According to r²SCAN+rVV10, polar Pca2₁ ZrO2 with cation-site fractions of 3.12% Sc and 3.12% Nb (at zero stress, single quasirandom Zr30ScNbO64 supercell without domain walls, tensor axes: 1 long axis, 3 along P (P = 0 in fluorite)) (remark: not checked against measurements) has a d33 of -2.6 pm/V, a d31 of -3.0 pm/V, a d32 of -3.1 pm/V, a d15 of -3.2 pm/V, a d24 of 8.5 pm/V and a d33,f (clamped film, along c) of -4.46 pm/V. According to DFT-LDA, HfO2:Sb (Pca2₁, 18.8% cation-site substitution, 4.69% of O sites vacant for charge balance) (at zero stress, single quasirandom Hf26Sb6O61 supercell without domain walls, tensor axes: 1 long axis, 3 along P (P = 0 in fluorite)) (remark: not checked against measurements) has a d33 of -1.7 pm/V, a d31 of -3.3 pm/V, a d32 of -2.4 pm/V, a d15 of -5.6 pm/V, a d24 of 5.7 pm/V and a d33,f (clamped film, along c) of -3.53 pm/V. At the HSE06 hybrid DFT level, polar Pca2₁ ZrO2 with cation-site fractions of 3.12% Y and 3.12% Nb (at zero stress, single quasirandom Zr30YNbO64 supercell without domain walls, tensor axes: 1 long axis, 3 along P (P = 0 in fluorite)) (remark: not checked against measurements) shows a d33 of -1.7 pm/V, a d31 of -5.3 pm/V, a d32 of -2.5 pm/V, a d15 of -4.4 pm/V, a d24 of 7.7 pm/V and a d33,f (clamped film, along c) of -3.77 pm/V. At the DFT-LDA level, ZrO2:Mg (Pca2₁, 3.12% cation-site substitution, 1.56% of O sites vacant for charge balance) (at zero stress, single quasirandom Zr31MgO63 supercell without domain walls, tensor axes: 1 long axis, 3 along P (P = 0 in fluorite)) (remark: not checked against measurements) shows a d33 of -3.1 pm/V, a d31 of -0.2 pm/V, a d32 of -3.2 pm/V, a d15 of -1.9 pm/V, a d24 of 9.7 pm/V and a d33,f (clamped film, along c) of -4.30 pm/V. According to DFT-LDA, Ti-doped wurtzite ZnO with Ti on 2.08% of cation sites and charge-compensating vacancies on 2.08% of cation sites (zero stress, single Zn46TiO48 SQS, monodomain state) (remark: the same calculation in r2SCAN+rVV10 missed its lab check) has a d33 of 12.3 pm/V, a d31 of -6.3 pm/V, a d15 of -14.3 pm/V and a d33,f (clamped film, along c) of 5.78 pm/V. At the HSE06 hybrid DFT level, Mg and Si co-doped wurtzite GaN (25% and 25% of cation sites, respectively) (zero stress, single Ga24Mg12Si12N48 SQS, monodomain state) (remark: the same calculation in r2SCAN+rVV10 missed its lab check) shows a d33 of 4.1 pm/V, a d31 of -1.8 pm/V, a d15 of -2.7 pm/V and a d33,f (clamped film, along c) of 3.08 pm/V. At the HSE06 hybrid DFT level, wurtzite Al0.67Sc0.33N with Gd on 12.5% of the cation sites (stress-free, one quasi-random Al26Sc16Gd6N48 cell, single domain) (remark: the same calculation in r2SCAN+rVV10 missed its lab check) shows a d33 of 28.0 pm/V, a d31 of -10.7 pm/V, a d15 of -2.7 pm/V and a d33,f (clamped film, along c) of 13.72 pm/V. At the r²SCAN+rVV10 level, Mg and Ge co-doped wurtzite GaN (12.5% and 12.5% of cation sites, respectively) (zero stress, single Ga36Mg6Ge6N48 SQS, monodomain state) (remark: this method missed its lab check) shows a d33 of 3.2 pm/V, a d31 of -1.6 pm/V, a d15 of -3.4 pm/V and a d33,f (clamped film, along c) of 2.39 pm/V. At the HSE06 hybrid DFT level, orthorhombic Pca2_1 HfO2 doped with Sn on 3.12% of the cation sites, with uncompensated vacancies on 3.12% of the O sites (at zero stress, single quasirandom Hf31SnO62 supercell without domain walls, tensor axes: 1 long axis, 3 along P (P = 0 in fluorite)) (remark: not checked against measurements) shows a d33 of -1.3 pm/V, a d31 of -4.3 pm/V, a d32 of -2.2 pm/V, a d15 of -3.9 pm/V, a d24 of 5.2 pm/V and a d33,f (clamped film, along c) of -3.07 pm/V. According to HSE06 hybrid DFT, polar orthorhombic (Pca21) Hf0.5Zr0.5O2 with In on 12.5% of the cation sites and Ta on 12.5% of the cation sites (stress-free, one quasi-random Hf12Zr12In4Ta4O64 cell, single domain, axis 1 the long one and 3 along the polarization as counted from fluorite) (remark: not checked against measurements) has a d33 of -2.4 pm/V, a d31 of -10.3 pm/V, a d32 of -1.0 pm/V, a d15 of -6.7 pm/V, a d24 of 5.4 pm/V and a d33,f (clamped film, along c) of -4.55 pm/V. At the DFT-LDA level, polar Pca2₁ ZrO2 with cation-site fractions of 6.25% In and 6.25% Ta (at zero stress, single quasirandom Zr28In2Ta2O64 supercell without domain walls, tensor axes: 1 long axis, 3 along P (P = 0 in fluorite)) (remark: not checked against measurements) shows a d33 of -3.4 pm/V, a d31 of -1.8 pm/V, a d32 of -2.4 pm/V, a d15 of -2.2 pm/V, a d24 of 8.9 pm/V and a d33,f (clamped film, along c) of -4.83 pm/V. At the r2SCAN meta-GGA level, GaN (wurtzite), Yb content 33.3% of cation sites (zero stress, single Ga32Yb16N48 SQS, monodomain state) (remark: the same calculation in r2SCAN+rVV10 missed its lab check) shows a d33 of 14.5 pm/V, a d31 of -6.0 pm/V, a d15 of -4.1 pm/V and a d33,f (clamped film, along c) of 8.05 pm/V. At the DFT-LDA level, wurtzite AlN with Li on 8.33% of the cation sites and P on 8.33% of the cation sites (stress-free, one quasi-random Al40Li4P4N48 cell, single domain) (remark: the same calculation in r2SCAN+rVV10 missed its lab check) shows a d33 of 7.5 pm/V, a d31 of -3.0 pm/V, a d15 of -3.1 pm/V and a d33,f (clamped film, along c) of 5.30 pm/V. According to HSE06 hybrid DFT, wurtzite-structure AlN alloyed with Sc at 41.7% cation-site occupancy, Sc atoms filling entire columns along c (Al28Sc20N48 supercell, zero stress, monodomain) has a d33 of 34.5 pm/V, a d31 of -11.9 pm/V, a d15 of -1.9 pm/V and a d33,f (clamped film, along c) of 16.56 pm/V. According to DFT-LDA, wurtzite GaN with Dy on 16.7% of the cation sites (stress-free, one quasi-random Ga40Dy8N48 cell, single domain) (remark: the same calculation in r2SCAN+rVV10 missed its lab check) has a d33 of 7.3 pm/V, a d31 of -3.4 pm/V, a d15 of -4.6 pm/V and a d33,f (clamped film, along c) of 4.56 pm/V. At the DFT (PBEsol) level, AlN (wurtzite), Y content 25% of cation sites (zero stress, single Al36Y12N48 SQS, monodomain state) (remark: the same calculation in r2SCAN+rVV10 missed its lab check) shows a d33 of 14.7 pm/V, a d31 of -6.2 pm/V, a d15 of -5.2 pm/V and a d33,f (clamped film, along c) of 8.56 pm/V. According to HSE06 hybrid DFT, polar orthorhombic (Pca21) ZrO2 with Gd on 6.25% of the cation sites, Ge on 3.12% of the cation sites and compensating vacancies on 1.56% of the O sites (stress-free, one quasi-random Zr29Gd2GeO63 cell, single domain, axis 1 the long one and 3 along the polarization as counted from fluorite) (remark: not checked against measurements; functionals disagree widely) has a d33 of -0.4 pm/V and a d33,f (clamped film, along c) of -1.84 pm/V. At the r2SCAN meta-GGA level, Al0.67Sc0.33N (wurtzite), In content 8.33% of cation sites (zero stress, single Al28Sc16In4N48 SQS, monodomain state) (remark: the same calculation in r2SCAN+rVV10 missed its lab check) shows a d33 of 18.9 pm/V, a d31 of -7.0 pm/V, a d15 of -2.7 pm/V and a d33,f (clamped film, along c) of 10.51 pm/V. At the HSE06 hybrid DFT level, Y- and F-doped o-ZrO2 (Pca2₁), Y on 6.25% of cation sites and F on 3.12% of anion sites (at zero stress, single quasirandom Zr30Y2O62F2 supercell without domain walls, tensor axes: 1 long axis, 3 along P (P = 0 in fluorite)) (remark: not checked against measurements) shows a d33 of -1.5 pm/V, a d31 of -4.2 pm/V, a d32 of -2.4 pm/V, a d15 of -4.2 pm/V, a d24 of 7.1 pm/V and a d33,f (clamped film, along c) of -3.40 pm/V. At the HSE06 hybrid DFT level, substoichiometric polar Pca2_1 Hf0.5Zr0.5O2 with uncompensated oxygen vacancies occupying 6.25% of the O sublattice (at zero stress, single quasirandom Hf16Zr16O60 supercell without domain walls, tensor axes: 1 long axis, 3 along P (P = 0 in fluorite)) (remark: not checked against measurements) shows a d33 of -4.3 pm/V, a d31 of -2.3 pm/V, a d32 of -1.6 pm/V, a d15 of -2.8 pm/V, a d24 of 6.3 pm/V and a d33,f (clamped film, along c) of -5.55 pm/V. According to DFT (PBEsol), Ga0.75Sc0.25N (wurtzite), In content 8.33% of cation sites (zero stress, single Ga32Sc12In4N48 SQS, monodomain state) (remark: the same calculation in r2SCAN+rVV10 missed its lab check) has a d33 of 9.7 pm/V, a d31 of -4.0 pm/V, a d15 of -3.9 pm/V and a d33,f (clamped film, along c) of 6.04 pm/V. At the DFT-LDA level, polar Pca2₁ ZrO2 with cation-site fractions of 3.12% Ca and 6.25% Ta (at zero stress, single quasirandom Zr29Ta2CaO64 supercell without domain walls, tensor axes: 1 long axis, 3 along P (P = 0 in fluorite)) (remark: not checked against measurements) shows a d33 of -3.4 pm/V, a d31 of -0.9 pm/V, a d32 of -2.8 pm/V, a d15 of -1.8 pm/V, a d24 of 9.3 pm/V and a d33,f (clamped film, along c) of -4.72 pm/V. At the DFT (PBEsol) level, wurtzite Al0.67Sc0.33N with Be on 8.33% of the cation sites and O on 8.33% of the anion sites (zero stress, single Al28Sc16Be4N44O4 SQS, monodomain state) (remark: the same calculation in r2SCAN+rVV10 missed its lab check; uncertain, as one strain is very soft; functionals disagree widely) shows a d33 of 29.7 pm/V. According to r²SCAN+rVV10, Ti-doped polar orthorhombic ZrO2 (Pca2₁) with Ti on 18.8% of cation sites (at zero stress, single quasirandom Zr26Ti6O64 supercell without domain walls, tensor axes: 1 long axis, 3 along P (P = 0 in fluorite)) (remark: not checked against measurements; uncertain, as one strain is very soft; functionals disagree widely) has a d33 of -10.5 pm/V.